[PBEsol+D3(BJ)] Cu2CaGeS4(100) (I-42m, no. 121), film 14.5 angstroms in thickness: EA = 3.86 eV